| Crystal | Case | Theory | Remark | Result |
|---|---|---|---|---|
| gas-phase dissociative ionization e⁻ + InCpCl2 → InCpCl + Cl⁺ + 2 e⁻ | - | ωB97M-V//ωB97X-D3(BJ) | not checked against measurements | thermochemical threshold at 0 K 16.68 eV |
| atomic Cl adsorbed on bare cubic TaN(100), distorted | coverage 0.65 per nm² | rev-vdW-DF2 | the thin slab distorts; the surface is metastable, as it has a lower form | shortest Cl_ads–Ta_surf bond distance 2.40 Å |
| bare (0001)-oriented ruthenium surface | Ta atom (in Cl4Ta; bonded to 4 Cl, and to 2 Ru of the surface) of the adsorbed product of the step TaCl5 → TaCl4* + Cl*, coverage 0.99 per nm² | r²SCAN ΔSCF on r²SCAN+rVV10 geometries | not checked against measurements; the product may have lower forms; less sure for a transition metal in a compound | Ta 4f7/2 BE shift from Ta with 5 bonded Cl neighbors in TaCl5 vapor (WF of the adsorbate-free surface added) -4.63 eV; initial-state Ta 4f7/2 binding energy shift (vs. Ta bound to 5 Cl in gaseous TaCl5, work function of the adsorbate-free surface added) -1.56 eV; core-hole relaxation component of the tantalum 4f7/2 binding energy shift relative to Ta bonded to 5 Cl in an isolated TaCl5 molecule, vacuum-aligned by adding the work function of the adsorbate-free slab -3.07 eV |
| free-standing (110) slab of cubic (Fm-3m) HfO2 with 7 cation layers | bare, held to its symmetry | r²SCAN+rVV10 | not checked against measurements; keeps its phase only while its symmetry is held | average bond length of 3-fold coordinated surface O 2.15 Å; average Bader charge of 3-fold coordinated surface O -1.32 e |
| Si-terminated tetragonal WSi2(112) with one W atom 1.2 Å below the surface replaced by Ga | Ga relaxes off the site | BEEF-vdW on rescaled rev-vdW-DF2 geometries | the same calculation in rev-vdW-DF2 missed its lab check on pure metals | formation energy of substitutional Ga at the W site relative to GaH3(g) − 3/2 H2(g) and W(s) 0.84 eV; segregation energy relative to the equivalent site 5.1 Å below the surface (negative if this site is favored) -1.09 eV |
| amorphous InGaZnO4 | O atom (bonded to 2 In and 2 Zn; 2.75 Å from the defect) at an O vacancy holding two H (charge 0; as two H on metals; the missing O was bonded to 3 In and 1 Zn; nearest metals In at 2.1 Å, In at 2.3 Å, Zn at 2.3 Å, In at 2.4 Å and Zn at 2.9 Å) | r²SCAN | such values missed their lab check; a learned potential made the glass; includes a lasting rearrangement of the glass | ¹⁷O quadrupole coupling constant (C_Q) -3.93 MHz; η_Q 0.87 |
| SiO2 on polar GaN surfaces | Ga atom (bonded to 3 O at 1.81 to 1.90 Å and 1 N at 2.03 Å; 5.4 Å from the defect's centre; 1.2 Å into the amorphous SiO2 from the interface at the N face (000-1) of GaN) at interstitial H (charge +1; 2.4 Å into the amorphous SiO2 from the interface at the N face (000-1) of GaN) in a stack | PBEsol ΔSCF on HSE06 geometries | atoms' shifts narrowly missed their lab check; one small model of the interface; includes this model's interface dipole | shift in the gallium 2p core-electron binding energy from its mean inside the pristine GaN 0.84 eV; ΔE_init(Ga 2p) relative to the mean binding energy inside defect-free GaN 0.01 eV; final-state contribution to the Ga 2p binding-energy shift relative to the mean line inside defect-free GaN 0.83 eV |
| β-Si3N4(0001) with 6.0 OH and 6.0 NH per nm² | reaction OH* + BuSH → SBu* + H2O (BuSH = butanethiol), 1.50 nm² cell, gas at 10 Pa | transition-state theory on r²SCAN+rVV10 | this method missed its lab check on sticking probabilities; the slab has a lower form | log10 of the net rate per site in s⁻¹ at 150 °C, ignoring competing reactions -23.8; log10 of the net rate per site in s⁻¹ at 250 °C, ignoring competing reactions -19.6; log10 of the net rate per site in s⁻¹ at 350 °C, ignoring competing reactions -16.7; log10 of the net rate per site in s⁻¹ at 450 °C, ignoring competing reactions -14.6 |
| first transition state in the aqueous oxidation of the Ge-Si bond of Ge(SiH3)(OH)2-SiH3 (a cluster model of SiGe) by H2O2 with NH3 | 3 further explicit waters, etchant at 1 mol/L, its parts already together, multistep oxidation; at this point: Si-O forms and H transfer | B3LYP-D4/C-PCM | - | distance between the central Ge and the leaving Si 2.402 Å; magnitude of the unstable-mode frequency 711 cm⁻¹ |
| clean C54 TiSi2(001) surface | F atom (bonded to Si and Ti of the surface) of reacted WF6 (split into F4W (on Si and Ti), F (on Si and Ti) and F (on Ti)), coverage 0.64 per nm² | RPBE ΔSCF on r²SCAN+rVV10 geometries | not checked against measurements; the thin slab distorts; the surface is metastable, as it has a lower form; other products may be lower | ΔBE(F 1s) vs. F bonded to W in WF6(g) (adsorbate-free surface work function Φ added) -3.76 eV |
| In_4 cluster on the clean α-Al2O3(0001) surface | lowest heaped or upright form | r²SCAN+rVV10 | - | shortest In-In distance in the cluster 2.90 Å; shortest distance to a surface O atom 2.21 Å; net Bader charge of the cluster 0.54 e; net spin magnetization of the cluster by Hirshfeld partitioning 0.0 Bohr magnetons; adhesion energy relative to the free cluster frozen in its supported geometry (positive = bound) 3.50 eV |
| HfF4(100) + 1 HfF4 unit | ligand transfer F* + AlCl(CH3)2 → CH3* + AlFCl(CH3), which hands CH3 to the added Hf atom (originally bonded to 6 F), 1.52 nm² cell | HSE06-D3(BJ)//r²SCAN+rVV10 | not checked against measurements | initial-state adsorption energy E_ads (negative values indicate binding) -1.80 eV; ΔE_rxn (separated reactants → separated products) 0.34 eV; reaction energy before product desorption, relative to the separated reactants -1.15 eV; desorption energy of the gaseous reaction product 1.49 eV |